Simulation summary

[rev-vdW-DF2] reaction Mo((CH3)3CN)2(N(CH3)2)2* → Mo((CH3)3CN)(N(CH3)2)2* + (CH3)3CN* on Mo(321) precovered with 7.8 H per nm², 1.67 nm² cell: Mo-N separation at the saddle point for the dissociating bond = 2.80 Å, magnitude of the imaginary frequency at the transition state in the rigid-slab approximation = 45 cm⁻¹, net Bader charge on the adsorbate in the activated complex = -1.42 e, ΔE_ZPE‡ for the forward reaction = -0.02 eV